Calculated properties

Within r²SCAN, Mg3In4Al (I4/mmm) is found to have a reflectance at a wavelength of 450 nm of 87 %, a reflectance at a wavelength of 550 nm of 87 %, a reflectance at a wavelength of 633 nm of 86 % and a reflectance at a wavelength of 650 nm of 86 %. MgTi8S16 (P-3m1) was studied in r2SCAN+rVV10, where its partial DOS of Ti 3d states at EF per eV and Ti atom equals 1.06 and its partial DOS of S 3p states at EF per eV and S atom equals 0.11.